Simulation summary

| crystal | case | method | remark | distance from Na to its nearest atom [Å] |
|---|---|---|---|---|
| added Na atom in a-ZnSnO₃ | for q = +1, averaged over cells with only the lowest-energy site of each counted | r²SCAN | this method missed its lab check; a learned potential made the glass | 2.21 |